{"compound": "Rh adatom on a free-standing 1T-SnS2 monolayer containing a single top-layer S vacancy", "method": "r²SCAN+rVV10", "remark": "this method missed its lab check", "binding energy (at its deepest site, against the free atom, positive if bound) [eV]": 6.08, "energy relative to the free atom (at the transition state for passing through) [eV]": -3.81, "energy relative to bulk Rh (at its deepest site) [eV]": -0.29, "energy relative to bulk Rh (at the transition state for passing through) [eV]": 1.97, "energy relative to an adatom on the pristine sheet (at its deepest site) [eV]": -1.44, "energy relative to an adatom on the pristine sheet (at the transition state for passing through) [eV]": 0.82}
{"compound": "bare Cu(111) substrate", "system": "ordered monolayer of the carboxylic acid C7H5F9O2 (R-COOH → RCOO* + ½ H2, R = 1H,1H,2H,2H-perfluorohexyl), 2.6 molecules/nm², 1 per cell", "method": "rev-vdW-DF2", "remark": "not checked against measurements", "reaction energy per molecule (from the uncoated surface and the gas, negative if favourable) [eV]": -0.88, "reaction energy per area (from the uncoated surface and the gas, negative if favourable) [eV/nm²]": -2.3, "work function of the uncoated surface [eV]": 5.08}
{"compound": "isolated Cl⁰–Mo⁰ atom pair", "system": "classical trajectories on the repulsive branch of the lowest potential curve found, Mo impinging on stationary Cl, laboratory impact energy", "method": "scalar-relativistic r²SCAN", "remark": "not checked against measurements", "nuclear stopping cross section (at 371 eV) [eV Å²]": 575, "nuclear stopping cross section (at 1112 eV) [eV Å²]": 1050, "nuclear stopping cross section (at 3707 eV) [eV Å²]": 1780, "nuclear stopping cross section (at 11120 eV) [eV Å²]": 2570}
{"compound": "glassy InGaZnO4", "system": "O atom (neighbours Ga at 1.87 Å (which has 4 O), Zn at 1.89 Å (4 O), Zn at 1.96 Å (4 O); 2.54 Å from the defect) at an O vacancy (charge 0; the missing O was bonded to 1 In and 3 Zn; nearest metals In at 1.6 Å, Zn at 1.8 Å, Zn at 2.2 Å, Zn at 2.6 Å and In at 3.2 Å)", "method": "LAK with a full core hole on r²SCAN geometries", "remark": "such values missed their lab check; a learned potential made the glass", "shift of the onset of the O K-edge absorption (relative to the same atom without the defect) [eV]": 0.20, "shift of the centroid of the O K-edge absorption (relative to the same atom without the defect) [eV]": 0.14}
{"compound": "amorphous SiO2 with 4.1 OH/nm²", "system": "reaction O-H* + Hf(NO3)4 → O-Hf(NO3)3* + HNO3 at a full inhibitor layer of (dimethylamino)trimethylsilane (bound by SiMe3(NMe2) + H* → SiC3H9* + C2H7N; 2.8 per nm²), in-plane cell area 1.45 nm²", "method": "optB88-vdW//r²SCAN+rVV10", "remark": "not checked against measurements; one patch of a glass that a learned potential made; the slab has a lower form", "transition-state energy (relative to the separated reactants) [eV]": 1.35, "activation barrier (from the adsorbed state) [eV]": 2.27, "shift of the transition-state energy by the inhibitor (inhibited less uninhibited surface, each at its best site) [eV]": 1.86, "reaction energy (from the separated reactants to the adsorbed products) [eV]": 1.16, "reaction energy (from the separated reactants to the separated products) [eV]": 1.28}
{"compound": "an isolated pair of neutral Ti and Zn atoms", "system": "lowest electronic state found, relative to the separate atoms", "method": "scalar-relativistic r²SCAN", "remark": "not checked against measurements", "interaction energy (0.5 Å apart) [eV]": 1149.9, "interaction energy (0.6 Å apart) [eV]": 604.0, "interaction energy (0.7 Å apart) [eV]": 344.9, "interaction energy (0.8 Å apart) [eV]": 210.5}
{"compound": "gas-phase dissociative electron attachment e⁻ + ZnMe(OiPr) → ZnMe⁻ + OiPr", "method": "ωB97M-V//ωB97X-D3(BJ)", "remark": "not checked against measurements", "thermochemical threshold energy at 0 K [eV]": 2.99}
{"compound": "amorphous In-Ga-Zn oxide (In:Ga:Zn = 2:2:1)", "system": "O atom (bonded to 2 In and 2 Ga at 2.09 to 2.25 Å), defect-free, quenched sample 7", "method": "r²SCAN with semicore states", "remark": "such values missed their lab check; a learned potential made the glass", "quadrupole coupling C_Q of ¹⁷O [MHz]": 3.02}